Simulation summary

| compound | case | theory | remark | infrared intensity per cell for polarization perpendicular to the surface [km/mol] |
|---|---|---|---|---|
| α-cristobalite SiO2(101) with 4.9 single silanols per nm² | band of the rock of CH3 bonded to O (2 modes per cell) at the reacting site after the step O-H* + Hf(MeCp)2Me(OMe) → O-Hf(MeCp)Me(OMe)* + MeCpH, 1.6 nm² cell | PBEsol | not checked against measurements; the product may have lower forms | 16 |
| Si(100)-(2×1):H with one H bonded to each Si of every dimer | band of the skeletal bend at CH bonded to two C (the higher in wavenumber of 2 such; one mode per cell) at the reacting site after the step Si-H* + CoCp2 → Si-C5H5* + CoH(C5H5), cell area 1.2 nm² | r2SCAN+rVV10 | not checked against measurements; the product may have lower forms | 0.2 |
| p(2×2) asymmetric-dimer phase of bare Ge(100) | band of the skeletal bend at Ge bonded to three Ge and N (one mode per cell) at the reacting site after the step Hf(NEtMe)4 → Hf(NEtMe)3* + NEtMe*, cell area 1.3 nm² | PBEsol | not checked against measurements; another conformer than in r2SCAN+rVV10; the product may have lower forms | 0.1 |
| bare AlN(10-10) | band of the symmetric N-C stretch of CH3 bonded to N (the lower in wavenumber of 2 such; one mode per cell) at the reacting site after the step Hf(NMe2)4 → Hf(NMe2)3* + NMe2*, 0.9 nm² cell | PBEsol | not checked against measurements; the product may have lower forms | 2.3 |
| (0001) surface of β-Si3N4 bearing 6.0 NH2 and 6.0 NH per square nanometer | band of the antisymmetric N-H stretch of NH2 bonded to Si (one mode per cell) at the reacting site after the step N-HfCl(NH2)2* + NH3 → N-Hf(NH2)3* + HCl (earlier: HfCl4 binds at N-H and loses Cl as HCl, then NH3 replaces the grafted group's Cl with NH2, releasing HCl (twice)), cell area 1.5 nm² | PBEsol | not checked against measurements; the product may have lower forms | 1.2 |
| amorphous InGaZnO4 surface carrying 6.9 × 10¹⁴ OH/cm² | band of the Ga-O stretch of OH bonded to Ga and W (mixed with the antisymmetric W-F stretch of F bonded to W; Ga-F stretch of F bonded to Ga and W; one mode per cell) at the reacting site before the step O-WF5* + H2O → O-WF4(OH)* + HF (earlier: WF6 binds at O-H and loses F as HF), cell area 1.2 nm² | r2SCAN+rVV10 | not checked against measurements; one small patch, and a learned potential made the glass | 3.8 |
| amorphous HfO2 with 6.7 OH per nm² | band of the bend of OH bonded to two Hf (the highest in wavenumber of 7 such; one mode per cell) at the reacting site after the step O-HfCl3* + H2O → O-HfCl2(OH)* + HCl (earlier: HfCl4 binds at O-H and loses Cl as HCl), 1.2 nm² cell | r2SCAN+rVV10 | not checked against measurements; one small patch, and a learned potential made the glass; the product may have lower forms | 3.3 |
| clean Mo(110) surface | band of the antisymmetric Mo-C stretch of C bonded to three Mo and O (mixed with the skeletal bend at C bonded to three Mo and O; one mode per cell) at the reacting site after the step W(CO)6 → W(CO)5* + CO*, cell area 1.1 nm² | r2SCAN+rVV10 | not checked against measurements; the product may have lower forms | 0.1 |
| clean Ru(0001) surface | band of the symmetric Ru-C stretch of CH2 bonded to C and three Ru (mixed with the skeletal bend at Ru bonded to C and 9 Ru; one mode per cell) at the reacting site before the step Et* → CH2=CH2* + H* (earlier: Et is adsorbed alone), cell area 1.0 nm² | PBEsol | not checked against measurements | 0.1 |
| Ir(111) surface with a (2×2) overlayer of O in fcc hollows at 0.25 ML coverage | band of the C-C stretch of CH bonded to two C and Ru (the lower in wavenumber of 2 such; one mode per cell) at the reacting site after the step RuCp2 → Ru(C5H5)* + C5H5*, cell area 1.0 nm² | rev-vdW-DF2 | not checked against measurements; the product may have lower forms | 3.8 |